Q: What does r2SCAN give for tetragonal Ca₂TaPt₄Si₃ (P4̄m2)?
A: The electronic density of states near the Fermi level (within about 0.2 eV) is 0.653 states/eV per atom.

Q: What does LDA give for hexagonal Mn₂MoN (P6̄m2)?
A: The electronic density of states near the Fermi level (within about 0.2 eV) is 1.023 states/eV per atom, the average electron speed at the Fermi level is 2.125 10⁵ m/s, the degree of spin polarisation around E_F is -3.82 % and the maximum local spin moment is 0.170 μB.

Q: What does AM05 give for tetragonal WCoNi₆ (P4/mmm)?
A: The electronic density of states near the Fermi level (within about 0.2 eV) is 1.351 states/eV per atom, the degree of spin polarisation around E_F is -68.46 % and the maximum local spin moment is 1.771 μB.

Task: estimate the HSE06 result for tetragonal La₄In₂O (I4/mmm).
Answer: electronic density of states near the Fermi level (within about 0.2 eV) 0.406 states/eV per atom

Q: What does vdW-DF2 give for hexagonal MgAuP (P6₃/mmc) (at p = 8 GPa)?
A: The electronic density of states near the Fermi level (within about 0.2 eV) is 0.230 states/eV per atom.

Task: estimate the v2-sregTM result for tetragonal ScPd₆Sb (P4/mmm).
Answer: electronic density of states near the Fermi level (within about 0.2 eV) 0.346 states/eV per atom

Task: estimate the r2SCAN result for La2Pd3ZnSb4 (P-4m2).
Answer: electronic density of states near the Fermi level (within about 0.2 eV) 0.344 states/eV per atom

Q: What does PBEsol+SOC give for cubic PrLi₂In (Fm3̄m)?
A: The electronic density of states near the Fermi level (within about 0.2 eV) is 1.997 states/eV per atom, the maximum local spin moment is 2.011 μB and the largest absolute orbital contribution to an atom's magnetic moment is 1.607 μB.